DFT results

Compound & Symmetry & Functional & Formation energy [eV per atom] & observed \\
\hline
hexagonal AlCu₂Sr & P6₃/mmc & r²SCAN & -0.26 & - \\
tetragonal PtV₈ & I4/mmm & r²SCAN & -0.23 & - \\
tetragonal IrCrSrP₂ & I-4m2 & r²SCAN & -0.92 & - \\
VMn2B4 & Immm & r²SCAN & -0.63 & - \\
RbAg2IBr2 & P21/m & r²SCAN+rVV10 & -0.89 & - \\
RbSnF5 & C2/c & r²SCAN & -2.86 & - \\
In2GeF6 & Fm-3m & r²SCAN & -2.32 & - \\
hexagonal Al₁₂Ag₇Ca₂ & P-6 & r²SCAN & -0.12 & - \\
tetragonal Al₂CuTi & P4/mmm & r²SCAN & -0.41 & - \\
hexagonal InZnNd & P6₃/mmc & r²SCAN & -0.56 & - \\
hexagonal SnHfNi₂ & P6₃/mmc & r²SCAN & -0.50 & - \\
triclinic C₂₀H₅F₅ & P-1 & r²SCAN+rVV10 & 0.00 & - \\
tetragonal CdTl₂Cl₂F₂ & I4/mmm & r²SCAN & -1.75 & - \\
Ca6In2ON & Fm-3m & r²SCAN & -1.19 & - \\
hexagonal V₃K₅Cl₁₂ & P-62m & r²SCAN+U+rVV10 & -1.93 & - \\
Cu2ZrSe2S & C2/m & r²SCAN & -0.93 & - \\
monoclinic C₁₀H₁₂Cl₆FeO₈Ru₂ & P2₁/c & r²SCAN+U+rVV10 & -0.70 & - \\
orthorhombic Ga₃ZrSc & Cmcm & r²SCAN & -0.63 & - \\
triclinic triiron tetraselenide & P-1 & r²SCAN & -0.31 & Fe3Se4 (C2/m): formation enthalpy = -0.3142 eV/atom \\
monoclinic In₅Ag₂Y₄ & P2/m & r²SCAN & -0.49 & - \\
orthorhombic AuBa₅P₂O & Cmc2₁ & r²SCAN+rVV10 & -1.44 & - \\
tetragonal Sn₄Pt₃IrCa₂ & P-4m2 & r²SCAN & -0.72 & - \\
rhombohedral InAg₂CsBr₆ & R3 & r²SCAN+rVV10 & -0.95 & - \\
tetragonal AuNi₂Y₃ & P4/mmm & r²SCAN & -0.50 & - \\
orthorhombic Zr₂RbSe₆ & Immm & r²SCAN+rVV10 & -1.37 & - \\
monoclinic GaIn₂I₅ & Cm & r²SCAN+rVV10 & -0.47 & - \\
tetragonal Pt₁₂ZrY₃ & P4/mmm & r²SCAN & -1.08 & - \\
orthorhombic CdLuRbSe₃ & Cmcm & r²SCAN+rVV10 & -1.53 & - \\
Nb2MoMn & Fm-3m & r²SCAN & -0.01 & - \\
tetragonal Na₂Rb₂TeS & P4mm & r²SCAN+rVV10 & -1.23 & - \\
monoclinic In₃SbTe₆ & P2₁/m & r²SCAN+rVV10 & -0.28 & - \\
triclinic V₃OF₁₁ & P1 & r²SCAN+U+rVV10 & -2.88 & - \\